Calculated properties

In3AlGa2N6 [P31m], (10-10) surface, 10.1 Å film by HSE06@PBE → calculated lowest direct bandgap 1.717 eV
ordered ZnSe0.8Te0.2 [I-4m2, no. 119], (100) surface plane, t_film = 8.1 Å by HSEsol → calculated lowest direct bandgap 2.536 eV